Ti2MnNiPt2Ga2 (No. 115); DFT (r2SCAN); NN Ti–Ni separation 2.65 Å; NN Ti–Pt separation 2.65 Å; NN Ni–Ga separation 2.67 Å; NN Pt–Ga separation 2.67 Å; NN Mn–Ga separation 2.72 Å
Ca2AlTiSi2O9F (No. 1); DFT (r2SCAN); NN Si–O separation 1.63 Å; NN Ti–O separation 1.73 Å; NN Al–O separation 1.81 Å; NN Al–F separation 1.83 Å; NN Ca–O separation 2.26 Å; NN Ca–F separation 2.27 Å
Cs2TaNiS4 (No. 70); r²SCAN+rVV10; NN Ni–S separation 2.28 Å; NN Ta–S separation 2.29 Å; NN Cs–S separation 3.56 Å
KHgCoCl5 (No. 15); r²SCAN+U+rVV10; NN Co–Cl separation 2.27 Å; NN Hg–Cl separation 2.49 Å; NN K–Cl separation 3.09 Å
Sr2ScPt3As4 (No. 115); DFT (r2SCAN); NN Pt–As separation 2.51 Å; NN Sc–As separation 2.68 Å; NN Sr–As separation 3.31 Å
LaCe3Th2P6 (No. 12); r²SCAN+rVV10; NN Ce–P separation 2.93 Å; NN Th–P separation 2.93 Å; NN La–P separation 2.99 Å
Rb2U3Po6 (No. 12); r²SCAN+rVV10; NN U–Po separation 3.20 Å; NN Rb–Po separation 3.68 Å
ErMn2 (No. 194); DFT (r2SCAN); first-neighbor distance r(Mn–Mn) 2.72 Å; NN Er–Mn separation 3.21 Å
C8H16Cl2N4O2 (No. 4); r²SCAN+rVV10; NN H–Cl separation 1.98 Å
K2AgPa2Se6 (C2/c); r²SCAN+rVV10; NN Ag–Se separation 2.71 Å; NN Pa–Se separation 2.76 Å; NN K–Se separation 3.24 Å
C11H20AuClN2 (No. 15); r²SCAN+rVV10; NN H–C separation 1.07 Å; NN N–C separation 1.36 Å; NN Au–C separation 1.98 Å; NN Au–Cl separation 2.29 Å
NbV3W2 (No. 65); DFT (r2SCAN); NN V–W separation 2.64 Å; NN Nb–V separation 2.69 Å
orthorhombic perovskite PrGaO3; DFT (r2SCAN); NN Ga–O separation 1.98 Å; NN Pr–O separation 2.39 Å
ScPd4Au3 (I4/mmm); DFT (r2SCAN); NN Pd–Au separation 2.79 Å; NN Sc–Pd separation 2.79 Å
Mg4PtGa3 (No. 25); DFT (r2SCAN); NN Pt–Ga separation 2.52 Å; first-neighbor distance r(Ga–Ga) 2.60 Å; NN Mg–Pt separation 2.70 Å; NN Mg–Ga separation 2.77 Å
KTlCaCl4 (No. 107); r²SCAN+rVV10; NN Ca–Cl separation 2.63 Å; NN Tl–Cl separation 2.92 Å; NN K–Cl separation 3.02 Å
Gd2O2IBr (No. 99); r²SCAN+rVV10; NN Gd–O separation 2.27 Å; NN Gd–Br separation 3.20 Å; NN Gd–I separation 3.35 Å
Ba6BiSb2P (No. 14); r²SCAN+rVV10; NN Ba–P separation 3.13 Å; NN Ba–Bi separation 3.41 Å; NN Ba–Sb separation 3.45 Å
DyErO2Te (P21/m); DFT (r2SCAN); NN Er–O separation 2.19 Å; NN Dy–O separation 2.24 Å; NN Er–Te separation 3.14 Å
YNi4 (No. 12); DFT (r2SCAN); first-neighbor distance r(Ni–Ni) 2.40 Å; NN Y–Ni separation 2.75 Å
C14H14N2O5 (P-1); r²SCAN+rVV10; NN H–O separation 1.01 Å; NN H–N separation 1.02 Å; NN C–H separation 1.08 Å; NN C–O separation 1.24 Å; NN C–N separation 1.33 Å; first-neighbor distance r(C–C) 1.38 Å
Mn3Sc3Se8 (No. 166); DFT (r2SCAN); NN Mn–Se separation 2.50 Å; NN Sc–Se separation 2.69 Å
Cs2K3OsO6 (No. 12); DFT (r2SCAN); NN Os–O separation 1.86 Å; NN K–O separation 2.58 Å; NN Cs–O separation 2.94 Å
Tl2Cu2I5 (No. 12); r²SCAN+rVV10; NN Cu–I separation 2.54 Å; NN Tl–I separation 3.30 Å